With r2SCAN, we obtain for monoclinic Sr2SnSe4 (P21/m, #11) a r2SCAN Eg w/o SOC of 1.76 eV.
With r2SCAN, we obtain for tetragonal Y4Mg3Pt (P4/mmm, #123) an E_f of -0.41 eV/atom.
With r2SCAN, we obtain for triclinic Ag2BiS3 (P-1, #2) a product of resistivity and electron mean free path along the least favourable axis of 67.0 ×10⁻¹⁶ Ω m².
Calculations on Ba2Au6GaBi (C2/m) with r2SCAN yield an absolute value of eQV_zz/h at the gallium nucleus of 25.7 MHz, a highest-frequency Ga NQR line of 13.6 MHz, an EFG Vzz (Bi) of 59.1 ×10²¹ V/m², an electric field gradient asymmetry η at the bismuth nucleus of 0.87, an absolute value of eQV_zz/h at the bismuth nucleus of 603 MHz and a highest-frequency Bi NQR line of 94.1 MHz.